DFT results

- bixbyite In2O3 (Ia-3), H interstitial paired with interstitial O, charge -1, C3 symmetry, local vibrational mode: the highest of 5, mainly a stretch of O-H: DFT-r2SCAN mode kinetic energy fraction on the defect H 0.94, mode kinetic energy fraction on the defect O 0.06, angle between ⟨111⟩ and the displacement of the defect H atom 0 °
- 4H-SiC, interstitial C paired with interstitial C, 4H polytype, charge +2, Cs symmetry, local vibrational mode: the 3rd highest of 4: DFT-r2SCAN fractional contribution to the mode kinetic energy from one C neighbor 1.41 Å from the defect's C 0.31, fractional contribution to the mode kinetic energy from one C neighbor 1.36 Å from the defect's C 0.30, fractional contribution to the mode's kinetic energy from the defect's other carbon atom 0.25, proportion of the vibrational mode's kinetic energy carried by one atom of the defect's carbon pair 0.09, vibration angle from the c-axis for the other defect C atom 34 °
- beta-Ga2O3 (C2/m), C on O's site next to Zn on Ga's site, charge +3, at a 4-fold site of Ga and a 3-fold site of O, C1 symmetry, local vibrational mode: the 3rd highest of 3, mostly of atoms other than the defect's C: DFT-r2SCAN modal KE fraction (O neighbour, 1.31 Å from defect C) 0.40, modal KE fraction (O neighbour, 1.29 Å from defect C) 0.31, modal KE fraction (O neighbour, 1.27 Å from defect C) 0.28
- m-HfO2, C at the O position paired with Sc at the Hf position, charge +2, at a 3-fold site of O, C1 symmetry, local vibrational mode: the 2nd highest of 2, mainly a stretch of O-C: DFT-r2SCAN (remark: may lie within the host's longitudinal optical band) mode kinetic energy fraction on the defect C 0.59, modal KE fraction (O neighbour, 1.44 Å from defect C) 0.28, modal KE fraction (O neighbour, 1.37 Å from defect C) 0.04
- β-Si3N4 (P63/m), N on Si's site, charge -1, C1 symmetry, local vibrational mode: the highest of 2 found about its light atoms, mainly a stretch of N-N: DFT-r2SCAN (remark: the defect has a further local mode, which wasn't calculated; may lie within the host's longitudinal optical band) mode kinetic energy fraction on the defect N 0.34, mode kinetic energy fraction on N at 1.33 Å from the defect's N 0.29, angle between the c axis and the displacement of the defect N atom 38 °
- ZrHfO4 (Pc), N interstitial, polar orthorhombic phase, Hf and Zr in alternate (001) planes, charge +3, C1 symmetry, local vibrational mode: the highest of 2: DFT-r2SCAN mode kinetic energy fraction on the defect N 0.76, proportion of the vibrational mode's kinetic energy carried by an O neighbour 1.42 Å away from the N of the defect (greater share of 2 such neighbours) 0.09, fraction of the mode's kinetic energy on an O atom 1.42 Å from the defect's N (smaller fraction of 2 such atoms) 0.08, modal KE fraction (O neighbour, 1.43 Å from defect N) 0.06
- alpha-Ge, H interstitial paired with the H interstitial, at the measured lattice, charge 0, Cs symmetry, local vibrational mode: the highest of 4, mainly a stretch of H-H: DFT-r2SCAN (remark: the cell may be too small) fractional contribution to the mode's kinetic energy from the defect's other hydrogen atom 0.50, proportion of the vibrational mode's kinetic energy carried by one atom of the defect's hydrogen pair 0.50, tilt of the oscillation direction away from ⟨100⟩ for the other H atom of the defect complex 14 °
- α-Al2O3 (R-3c), C at the O position paired with N at the O position, charge -1, C1 symmetry, local vibrational mode: the only one: DFT-r2SCAN mode kinetic energy fraction on the defect C 0.76, modal KE fraction (Al neighbour, 1.89 Å from defect C) 0.08, modal KE fraction (Al neighbour, 1.83 Å from defect N) 0.05, mode kinetic energy fraction on the defect N 0.02, angle between the c axis and the displacement of the defect C atom 52 °
- cassiterite (SnO2), Sn-site vacancy paired with the H interstitial, charge -3, C1 but nearly Cs symmetry, local vibrational mode: the 3rd highest of 3 found about its light atoms, mostly of atoms other than the defect's H, in a phonon gap: DFT-r2SCAN (remark: further local modes may be missing) modal KE fraction (O neighbour, 0.98 Å from defect H) 0.35, fraction of the mode's kinetic energy on a nearby O atom 0.32, fraction of the mode's kinetic energy on a nearby Sn atom 0.07, mode kinetic energy fraction on the defect H 0.02
- 2H-WSe2, H interstitial paired with the H interstitial, 2H polytype, at the measured lattice, charge 0, Ci but nearly C2h symmetry, local vibrational mode: the 5th highest of 5, a hindered rotation of H2, far from harmonic: DFT-r2SCAN proportion of the vibrational mode's kinetic energy carried by one atom of the defect's hydrogen pair 0.50, fractional contribution to the mode's kinetic energy from the defect's other hydrogen atom 0.50, angle between the c axis and the displacement of one of the two H atoms in the defect 9 °
- wurtzite AlN (P63mc), B on Al's site next to interstitial H, charge -1, Cs symmetry, local vibrational mode: the 4th highest of 5, in a phonon gap: DFT-r2SCAN mode kinetic energy fraction on the defect B 0.20, fractional contribution to the mode's kinetic energy from the largest contributor of 3 nitrogen atoms 1.64 Å from the defect's boron 0.15, normalized kinetic energy distribution (KED) weight of the Al atom contributing most to the mode out of 3 nearby 0.07, proportion of the vibrational mode's kinetic energy carried by an N neighbour 1.64 Å away from the B of the defect (2nd greatest share of 3 such neighbours) 0.04, modal KE fraction (Al neighbour, 1.83 Å from defect H) 0.03, modal KE fraction (Al neighbour, 1.84 Å from defect H) 0.03
- wurtzite GaN (P63mc), O on N's site next to interstitial H, charge 0, Cs symmetry, local vibrational mode: the 2nd highest of 4: DFT-r2SCAN mode kinetic energy fraction on the defect H 0.95, mode kinetic energy fraction on the defect O 0.03, angle between the c axis and the displacement of the defect H atom 64 °
- diamond cubic Si (Fd-3m), Te on Si's site next to interstitial C, charge +2, C1 symmetry, local vibrational mode: the highest of 5, mainly a stretch of Si-C: DFT-r2SCAN mode kinetic energy fraction on the defect C 0.75, kinetic energy distribution (KED) fraction for one silicon atom 1.80 Å from the defect's carbon 0.21, kinetic energy distribution (KED) fraction for one silicon atom 1.91 Å from the defect's carbon 0.03, angle between ⟨110⟩ and the displacement of the defect C atom 20 °
- zinc-blende SiGe (F-43m), F interstitial paired with the O interstitial, an ordered alloy, charge -1, Cs symmetry, local vibrational mode: the 4th highest of 7 found about its light atoms, mostly of atoms other than the defect's O and F: DFT-r2SCAN (remark: the defect has a further local mode, which wasn't calculated) kinetic energy distribution (KED) fraction for one silicon atom 1.63 Å from the defect's oxygen 0.75, fraction of the mode's kinetic energy on a nearby Ge atom (larger contribution of 2 such atoms) 0.07, normalised kinetic energy distribution (KED) weight of the Ge atom contributing less to the mode out of 2 nearby 0.07
- sinoite (Si2N2O), O-site vacancy paired with the H interstitial, charge -1, C1 symmetry, local vibrational mode: the 2nd highest of 2, in a phonon gap: DFT-r2SCAN fraction of the mode's kinetic energy on a nearby N atom (larger contribution of 2 such atoms) 0.31, mode kinetic energy fraction on the defect H 0.22, normalised kinetic energy distribution (KED) weight of the N atom contributing less to the mode out of 2 nearby 0.15, kinetic energy distribution (KED) fraction for one silicon atom 1.55 Å from the defect's hydrogen 0.09
- molybdenite (MoS2) (P6_3/mmc), Cl at the S position paired with the H interstitial, 2H polytype, at the measured lattice, charge 0, Cs symmetry, local vibrational mode: the 3rd highest of 5, a bend or wag of H across its bonds to Mo and Cl: DFT-r2SCAN mode kinetic energy fraction on the defect H 0.87, kinetic energy distribution (KED) fraction for one molybdenum atom 1.62 Å from the defect's hydrogen 0.09, angle between the c axis and the displacement of the defect H atom 90 °
- α-quartz SiO2 (P3221), C on Si's site next to N on O's site, charge -1, C1 symmetry, local vibrational mode: the 4th highest of 4, mostly of atoms other than the defect's N and C, in a phonon gap: DFT-r2SCAN (remark: the structure may be metastable in r2SCAN) modal KE fraction (O neighbour, 1.45 Å from defect C) 0.34, fraction of the mode's kinetic energy on a nearby Si atom (larger contribution of 2 such atoms) 0.20, modal KE fraction (O neighbour, 1.46 Å from defect C) 0.18, normalised kinetic energy distribution (KED) weight of the Si atom contributing less to the mode out of 2 nearby 0.14, mode kinetic energy fraction on the defect C 0.06
- ZrSiO4 (I4_1/amd), O-site vacancy paired with the H interstitial, charge -1, C1 symmetry, local vibrational mode: the 2nd highest of 2: DFT-r2SCAN (remark: may lie within the host's longitudinal optical band) mode kinetic energy fraction on the defect H 0.63, modal KE fraction (O neighbour, 2.21 Å from defect H) 0.10, modal KE fraction (O neighbour, 2.38 Å from defect H) 0.03, angle between the c axis and the displacement of the defect H atom 36 °
- monoclinic ZrO2, La at the Zr position paired with the H interstitial, charge -2, C1 symmetry, local vibrational mode: the highest of 3: DFT-r2SCAN mode kinetic energy fraction on the defect H 0.97
- diamond (C), interstitial C paired with interstitial C, charge +1, C2h symmetry, local vibrational mode: the 5th highest of 5 found about its light atoms: DFT-r2SCAN (remark: the defect has a further local mode, which wasn't calculated) mode kinetic energy fraction on the largest contributor of the 4 C neighbors 1.33 Å from the defect's C 0.12, fraction of the mode's kinetic energy on one C atom 1.33 Å from the defect C (2nd largest among 4 such atoms) 0.12, KE_atom/KE_mode for C at 1.33 Å from the defect C (rank 3 of 4 such atoms, largest share first) 0.12, fraction of the mode's kinetic energy on one C atom 1.33 Å from the defect C (4th largest among 4 such atoms) 0.12, proportion of the vibrational mode's kinetic energy carried by one atom of the defect's carbon pair 0.10, fractional contribution to the mode's kinetic energy from the defect's other carbon atom 0.10